Q: What does r²SCAN+U ΔSCF, scaled to measurement give for BaSrHfSnO6 (space group F-43m, #216)?
A: The est. lowest Eu(II) 4f-to-5d transition energy in absorption is 3.52 eV.